- Al2(PO4)(OH)3 [C2/m], holes: HSE06+SOC S at carrier concentration 1e+18 cm⁻³ and T = 900 K 821 uV/K, S at carrier concentration 1e+19 cm⁻³ and T = 900 K 623 uV/K, S at carrier concentration 1e+20 cm⁻³ and T = 900 K 425 uV/K, S at carrier concentration 1e+21 cm⁻³ and T = 900 K 228 uV/K
- SnRhTi [No. 8]: r2SCAN meta-GGA largest component of the Pockels tensor 2.60 pm/V, max. electro-optic FOM (n³r) 316 pm/V, max. EO figure of merit n³r/ε_r (ε_r parallel to the field) 8.41 pm/V